{"compound": "Be3MgC8", "space_group": "Immm", "method": "rVV10", "remark": "doubtful: the cell and its end members may not have kept one structure", "MgC2–BeC2 mixing energy (P42/mnm endmembers as reference) [meV/atom]": 64.99}